formula; symmetry; case; theory; work function [eV]
HfPd₄In₃; I4/mmm, #139; (1 0 0) face, 6.9 Å thick layer; r²SCAN; 4.41